Within r2SCAN+rVV10 shifted to the HSE06 gap, ZnEuCl<sub>4</sub> (I4<sub>1</sub>/a) is found to have a photon energy hν at the 1 per micron onset of direct absorption of 3.45 eV, a computed blueshift of the absorption onset from the bandgap of 0.11 eV, a photon energy hν at the 10 per micron onset of direct absorption of 4.91 eV, a direct-transition absorption coefficient α(589 nm) of 0.00 per μm and an ideal solar cell efficiency for a 0.5 μm thick absorber with direct absorption only of 1.5 %.